First-principles data

With PBEsol ΔSCF on r²SCAN+rVV10 geometries, we obtain for an O atom (bonded to O and Hf of the surface; accepting an H bond from O) of adsorbed atomic O on (001)-oriented monoclinic HfO2 after surface hydroxylation (7.6 × 10¹⁴ OH/cm² in bridging sites) (coverage 0.95 per nm²) (remark: not checked against measurements; less sure, as electrons probably drifted into a level that the hole pulls down) an oxygen 1s core-electron binding energy shift (ΔCEBE) from O bonded to 2 H in gaseous H2O of -3.09 eV.